1. wolframite-type scandium niobate, (001) plane strained biaxially by +2%: r2SCAN unit-cell parameter a 4.918 Å, cell parameter along the b axis 5.802 Å, c lattice constant 5.006 Å, crystallographic density D$_x$ 4.694 g cm⁻³, ⟨d$_{NN}$⟩ 1.947 Å, min. Sc–1NN distance 2.075 Å
2. tetragonal magnesium telluride in P4$_2$/mnm, at 1 GPa: r2SCAN unit-cell parameter a 7.689 Å, c lattice constant 4.631 Å, crystallographic density D$_x$ 3.686 g cm⁻³, ⟨d$_{NN}$⟩ 2.756 Å, min. Mg–1NN distance 2.756 Å, longest Mg bond length in the first coordination shell 2.793 Å; vs experimental value: MgTe (wurtzite, P63mc) at ambient pressure: density = 3.85 g/cm³
3. cubic NbCo$_2$Cu in Fm$\bar{3}$m: r2SCAN unit-cell parameter a 5.798 Å, crystallographic density D$_x$ 9.351 g cm⁻³, ⟨d$_{NN}$⟩ 2.510 Å, min. Nb–1NN distance 2.510 Å, longest Nb bond length in the first coordination shell 2.510 Å
4. tetragonal MoWO$_6$ in P4/n: HSE06 unit-cell parameter a 5.193 Å, c lattice constant 8.168 Å, crystallographic density D$_x$ 5.665 g cm⁻³, ⟨d$_{NN}$⟩ 1.789 Å
5. MgLaPd2Ga in I-4m2: r2SCAN unit-cell parameter a 4.131 Å, c lattice constant 11.97 Å, crystallographic density D$_x$ 7.245 g cm⁻³, ⟨d$_{NN}$⟩ 2.746 Å
6. tetragonal Ti$_2$NbNi in P4/mmm: PBEsol unit-cell parameter a 3.092 Å, c lattice constant 6.236 Å, crystallographic density D$_x$ 6.887 g cm⁻³, ⟨d$_{NN}$⟩ 2.658 Å
7. Cs4Cu3Ag in Pmm2: r2SCAN unit-cell parameter a 4.730 Å, cell parameter along the b axis 5.430 Å, c lattice constant 12.43 Å, crystallographic density D$_x$ 4.317 g cm⁻³, ⟨d$_{NN}$⟩ 2.987 Å, min. Cs–1NN distance 3.414 Å
8. monoclinic BaGeAs$_2$O$_8$ in C2/m: r2SCAN unit-cell parameter a 8.106 Å, cell parameter along the b axis 5.324 Å, c lattice constant 7.813 Å, crystallographic density D$_x$ 4.823 g cm⁻³, cell angle beta (conventional cell) 94.98 deg, min. Ge–1NN distance 1.845 Å